SevenNet-l3i5 (machine-learned potential) gives TiNb2 (Cmcm) (-2% (100) biaxial strain) an E(ε) − E(0) of 4.755 meV per atom and an average of the two in-plane principal stresses (tension taken as positive) of -2.112 GPa.
PET-OMat-S (machine-learned potential) predicts that GdGa2 (P6/mmm) (+2% axial strain in the [1-100] direction) has an E(ε) − E(0) of 3.631 meV per atom and a uniaxial normal stress (compression negative) of 2.614 GPa.
LDA gives MnFe3Co3Pt (P4mm) (-2% (001) biaxial strain) (remark: not the ground state; doubtful) an E(ε) − E(0) of 12.31 meV per atom and an average of the two in-plane principal stresses (tension taken as positive) of -9.881 GPa.
CHGNet 0.3.0 (machine-learned potential) gives AuCu (Pm-3m) (+2.4% biaxial strain in the (001) plane, other dimensions held) an E(ε) − E(0) of 12.08 meV per atom and an average of the two in-plane principal stresses (tension taken as positive) of 5.300 GPa.